[SevenNet-0 (machine-learned potential)] zinc-blende ZnS, neutral Zn vacancy defect, 32-atom cell, S-rich growth conditions: ΔE_f = 1.63 eV
[GGA-PBEsol] (100)-oriented CuSnO2 surface (space group P4/nmm, no. 129), d_slab = 7.7 Å: DOS within ~0.2 eV of E_F = 0.388 states/eV per atom